{"compound": "amorphous SiO2 surface with an OH density of 4.1 nm⁻²", "system": "H2O adsorbed on a full inhibitor layer of 1,2,4-triazole (bound by triazole + OH* → C2H2N3* + H2O; 3.4 per nm²), 1.45 nm² supercell", "method": "HSE06-D3(BJ)//r2SCAN+rVV10", "remark": "r2SCAN+rVV10 missed its lab check on layers' densities and losses; one patch of a glass that a learned potential made; the slab has a lower form", "molecular adsorption energy, E(surface + molecule) − E(surface) − E(molecule) [eV]": -0.58}